Computed values

Q: What does HSE give for Rb$_2$NaNbSe$_4$ (Fddd, no. 70)?
A: The computed least direct gap is 2.76 eV and the computed band gap with spin-orbit coupling is 2.75 eV.

Q: What does r²SCAN give for KFeUS3 (Cmcm)?
A: The elastic constant (C44) is 2.5 GPa, the elastic constant (C55) is 28.1 GPa and the elastic constant (C66) is 20.3 GPa.

Q: What does r2SCAN+rVV10 give for BaSb$_2$F$_8$ (C2/m, no. 12)?
A: The electrons per atom (filled shells, Ba 5p) is 6.0, the band centre from the valence band top (filled shells, Ba 5p) is -10.69 eV, the electrons per atom (filled shells, Sb 5s) is 1.7, the band centre from the valence band top (filled shells, Sb 5s) is -4.99 eV, the electrons per atom (filled shells, Sb 5p) is 1.2 and the band centre from the valence band top (filled shells, Sb 5p) is -4.01 eV.

Q: What does r²SCAN give for PrRuO3 (Pnma)?
A: The shear modulus is 63.7 GPa, the Young's modulus is 173 GPa, the Poisson ratio is 0.35, the density is 7.75 g/cm³, the hydrostatic bulk modulus is 194 GPa and the universal anisotropy index is 0.86.

Task: estimate the r²SCAN result for Zr2Co2Ge (C2/c).
Answer: mean Bader charge (Zr) 1.45 e, mean Bader charge (Co) -1.03 e and mean Bader charge (Ge) -0.85 e

Task: estimate the r²SCAN result for Ru$_7$B$_3$ (P6$_3$mc, no. 186).
Answer: width of hyperbolic range 0.00 eV and mean interband ε2 from 800 to 2500 nm 88

Task: estimate the r2SCAN+rVV10 result for MoO(P$_2$O$_7$) (C2/m, no. 12).
Answer: elastic constant (C46) -12.0 GPa

Q: What does HSE give for C$_{16}$H$_{12}$N$_2$NiO$_8$S$_4$ (P-1, no. 2)?
A: The computed least direct gap is 2.65 eV and the computed band gap with spin-orbit coupling is 2.62 eV.

Task: estimate the r²SCAN result for Sr$_2$Pd$_3$Zn$_4$Ga (P-4m2, no. 115).
Answer: elastic constant (C11) 108 GPa, elastic constant (C12) 38.3 GPa, elastic constant (C13) 72.8 GPa, elastic constant (C33) 97.0 GPa, elastic constant (C44) 24.8 GPa and elastic constant (C66) 11.9 GPa

Q: What does r²SCAN give for La$_3$Ag$_3$Ga (C2/m, no. 12)?
A: The states at the Fermi level per eV per atom of its element (La 5d) is 1.15, the states at the Fermi level per eV per atom of its element (La 4f) is 0.13, the states at the Fermi level per eV per atom of its element (Ag 4d) is 0.058, the states at the Fermi level per eV per atom of its element (Ga 4s) is 0.032 and the states at the Fermi level per eV per atom of its element (Ga 4p) is 1.14.

Task: estimate the r2SCAN+rVV10 shifted to the HSE06 gap result for C$_{12}$H$_9$N$_2$O$_5$PV (P2$_1$/m, no. 11).
Answer: refractive index at long wavelengths 1.86, electronic permittivity 3.46, refractive index at 589 nm 1.92, birefringence at long wavelengths 0.451, birefringence at 589 nm 0.509 and Abbe number 16

Task: estimate the r²SCAN result for Li$_4$BiGaO$_6$ (C2, no. 5).
Answer: field gradient Vzz (Bi) 7.90 ×10²¹ V/m², field gradient's asymmetry (Bi) 0.75, quadrupole coupling size (Bi) 80.6 MHz, highest NQR line (Bi) 12.8 MHz, field gradient Vzz (Ga) 0.64 ×10²¹ V/m² and field gradient's asymmetry (Ga) 0.80

Task: estimate the r²SCAN result for SrGa (Cmcm, no. 63).
Answer: colour CIELAB (L*) 74, colour CIELAB (a*) 1, colour CIELAB (b*) 6 and colour CIELAB (C*) 6

Task: estimate the r²SCAN result for Y$_2$Co$_4$Ge$_3$P (P4mm, no. 99).
Answer: nearest neighbours (Co–P) 2.21 Å, nearest neighbours (Co–Ge) 2.31 Å, nearest neighbours (Y–Co) 3.00 Å and nearest neighbours (Y–Ge) 3.05 Å

Task: estimate the r2SCAN+rVV10 shifted to the HSE06 gap result for Sr$_8$AuBi$_5$ (I-4, no. 82).
Answer: computed onset above band gap 0.17 eV, onset of direct absorption at 10 per μm 1.25 eV, direct absorption at 589 nm 32 per μm and efficiency of an ideal solar cell 0.5 μm thick by direct absorption 27.0 %

Task: estimate the r²SCAN result for NpCo2B6 (Immm).
Answer: electrons per atom (filled shells, B 2p) 2.5 and band centre from the Fermi level (filled shells, B 2p) -5.48 eV

Q: What does r²SCAN give for Ca$_2$MgAu$_2$Al$_3$ (Cm, no. 8)?
A: The mean Bader basin volume (Ca) is 14.4 Å³, the mean Bader basin volume (Mg) is 8.6 Å³, the mean Bader basin volume (Au) is 38.6 Å³ and the mean Bader basin volume (Al) is 17.9 Å³.

Q: What does r²SCAN give for the 119Sn Mössbauer spectrum of LaRhCuGaSn (P4/nmm)?
A: The isomer shift against CaSnO3 or SnO2 (Sn) is 1.66 mm/s, the quadrupole splitting (Sn) is 0.76 mm/s, the field gradient Vzz (Sn) is -9.18 ×10²¹ V/m² and the field gradient's asymmetry (Sn) is 0.00.

Task: estimate the r²SCAN result for Li2B2S7 (C2/c).
Answer: formation energy -0.6 eV per atom

Task: estimate the r²SCAN result for LaCuPuS$_4$ (P-1, no. 2).
Answer: effective density of valence states at 300 K 2.7e+20 per cm³, distance to the next valence band of its spin 0.02 eV and distance to the valence top of the other spin 0.35 eV

Q: What does r2SCAN+rVV10 give for chromium selenide bromide (CrSeBr) (Pmmn, no. 59)?
A: The electrons per atom (filled shells, Cr 3d) is 4.7, the band centre from the valence band top (filled shells, Cr 3d) is -2.19 eV, the electrons per atom (filled shells, Se 4p) is 4.6, the band centre from the valence band top (filled shells, Se 4p) is -2.84 eV, the electrons per atom (filled shells, Br 4p) is 5.4 and the band centre from the valence band top (filled shells, Br 4p) is -2.80 eV.

Q: What does r2SCAN+U give for MnPaTiO$_6$ (C2/c, no. 15)?
A: The site moments (Mn) is 3.41 μB.

Q: What does r2SCAN+rVV10 give for diyttrium tritelluride (Y$_2$Te$_3$) (P2$_1$/m, no. 11)?
A: The computed least direct gap is 1.08 eV and the computed band gap with spin-orbit coupling is 0.84 eV.

Q: What does r²SCAN give for Fr$_2$RbGdF$_6$ (Fm-3m, no. 225)?
A: The volume is 23 Å³ per atom.